Computed values

TiMoSiGe (Pmm2), Al substituting for Ge, 1 in 8
functional: DFT-PBEsol
mean density of states in a window of roughly ±0.4 eV centred on EF: 0.611 states/eV per atom

(010) double perovskite La₂ZnTiO₆ surface, 11.2 Å thin film
functional: PBEsol+U
remark: doubtful: it includes the strain energy of another functional's geometry
γ_surf: 1.27 J/m^2

ordered Mg₀.₁₂₅Cd₀.₈₇₅Te (R3m), Sb-on-Te substitution (Sb_Te) (site 2 of 8), 1 in every 24 substituted
functional: DFT-r2SCAN
unit-cell edge length a: 4.627 angstrom
lattice constant c: 90.65 angstrom
average nearest-neighbor distance at the 4-coordinate dopant site: 2.769 angstrom
ΔV_atom/V_atom: -0.152 %

ZrCuGe (Pnma), Sc substituting for Zr, 1 in 8
functional: DFT-HSE06
energy of substitution: -0.05 eV

(110) RhNi₃Al₄ surface (P4/mmm), 8.2 Å thin film
functional: DFT-r2SCAN
work function Φ: 4.82 eV

AcCuOSe (P4/nmm)
functional: DFT-HSE06
atomic volume: 19.5 Å³ per atom

ceria (CeO₂) (Fm3̄m), neutral O vacancy defect (Vac_O), O-rich limit, 48-atom supercell
functional: DFT-r2SCAN
remark: doubtful: it includes the strain energy of another functional's geometry
formation energy E_f: 3.74 eV

ordered Ta₀.₅Nb₁.₅O₅ (P1), neutral Nb vacancy defect (Vac_Nb) (site 1 of 3), 28-site supercell, all Δμ = 0 relative to the elemental phases
functional: DFT-r2SCAN
formation energy E_f: 13.42 eV

Ag3Cu, (0001) film, about 9 Å thick, with Mg for the outermost Ag
functional: DFT-r2SCAN
mean density of states in a window of roughly ±0.2 eV centred on EF: 0.318 states/eV per atom

Sc₅Ti₃N₈ (R3̄m), In-on-Sc substitution (In_Sc) (site 1 of 3), 20% In-doped
functional: DFT-r2SCAN
unit-cell edge length a: 6.244 angstrom
lattice constant c: 15.27 angstrom
average nearest-neighbor distance at the 6-coordinate dopant site: 2.242 angstrom
ΔV_atom/V_atom: 1.938 %

B1 CdSe, Y-on-Cd substitution (Y_Cd), 1 in every 16 substituted
functional: DFT-PBEsol
unit-cell edge length a: 5.648 angstrom
average nearest-neighbor distance at the 6-coordinate dopant site: 2.844 angstrom
ΔV_atom/V_atom: 1.104 %

Nb₄AuSiC₂ (P6̄m2), P-on-C substitution (P_C), 1 in every 8 substituted
functional: MS2
remark: doubtful: it includes the strain energy of another functional's geometry
energy of substitution: 0.99 eV

Mg2Al2Se3Te2 (P-3m1), sheet, 2 layers
functional: PBEsol+D3(BJ)
ionisation energy: 5.05 eV

CsRu₂As₂ (I4/mmm)
functional: DFT-PBEsol
mean density of states in a window of roughly ±0.4 eV centred on EF: 0.737 states/eV per atom

(110) HfNbMnCo surface (F4̄3m), 4.3 Å thin film
functional: PBEsol+SOC
remark: doubtful: it includes the strain energy of another functional's geometry
γ_surf: 2.28 J/m^2

Ga₃P₂As (P6₃mc), neutral P vacancy defect (Vac_P) (site 1 of 2), 36 atoms per supercell
functional: M08-SO
remark: doubtful
calculated maximum gap around the Fermi energy: 0.356 eV
net spin magnetisation per cell: 1 μB

GeSi₇C₇Sn (P3m1), Al-on-Si substitution (Al_Si) (site 4 of 7), 1 in every 21 substituted
functional: DFT-HSE06
mean density of states in a window of roughly ±0.4 eV centred on EF: 0.054 states/eV per atom

TaNb5Ru6 (Immm)
functional: MACE-MPA-0 (machine-learned potential)
E_f: -0.28 eV/atom

Cu2SiSe3 (Cmc21)
functional: DFT-r2SCAN
E_f: -0.35 eV/atom

(101̄0) Y₂IrGa₃ surface (P6₃/mmc), 9.4 Å thin film
functional: DFT-HSE06
work function Φ: 3.13 eV

V₄N₃ (I4/mmm)
functional: DFT-PBEsol
mean density of states in a window of roughly ±0.2 eV centred on EF: 0.655 states/eV per atom

CrRuIrGa (F4̄3m)
functional: DFT-PBEsol
remark: not the ground state
total magnetic moment per atom: 0.51 μB per atom

Pd8Sn3 (C2/m)
functional: DFT-PBEsol
E_f: -0.51 eV/atom

HfCo₆Ge₄Si₂ (P312)
functional: r2SCAN+rVV10
remark: doubtful: the cells may differ in a second way, such as a distortion that only some of them made, so their differences needn't come from the stated change
mean density of states in a window of roughly ±0.4 eV centred on EF: 0.527 states/eV per atom

Sc3Pt4In (R-3m)
functional: HSE12s
mean density of states in a window of roughly ±0.2 eV centred on EF: 0.382 states/eV per atom

double perovskite Sr₂FeReO₆ (I4/m)
functional: r2SCAN+rVV10
remark: doubtful
total magnetic moment per atom: 0.30 μB per atom
experiment: saturation moment per atom = 0.26 μB (double perovskite, 4.2 K, at 5 T)

(010) ZrNbSi surface (Pnma), 3.6 Å thin film
functional: DFT-r2SCAN
work function Φ: 3.30 eV

Sr₄AsP₃F₄ (Cm)
functional: DFT-r2SCAN
mean density of states in a window of roughly ±0.4 eV centred on EF: 0.150 states/eV per atom
energy of mixing ΔE_mix (reference states: SrAsF and SrPF, both in space group Cmcm): 2.503 meV per atom

HfV3N4 (Pm-3m)
functional: r2SCAN+D3(BJ)
remark: doubtful: the cell and its end members may not have kept one structure
energy of mixing ΔE_mix (reference states: HfN and VN, both in space group Fm3̄m): 72.01 meV per atom

HgGa₂Po₄ (I4̄)
functional: DFT-HSE06
calculated maximum gap around the Fermi energy: 0.441 eV
calculated gap between the highest occupied and lowest unoccupied levels: 0.441 eV

(100) TaW₅ surface (C2/m), 19.0 Å thin film
functional: PET-MAD-S 1.6 (machine-learned potential)
γ_surf: 4.16 J/m^2

(110) Ti₅MoZn₄ surface (P4/mmm), 8.9 Å thin film
functional: HISS
remark: doubtful: it includes the strain energy of another functional's geometry
γ_surf: 2.17 J/m^2